DFT results

Within BSE on r2SCAN, NOF3 (P63mc) is found to have a F K-edge linear dichroism of 3.22 Mb and a redshift of the first fluorine K-edge peak from the conduction band onset by the Bethe-Salpeter equation of 7.5 eV.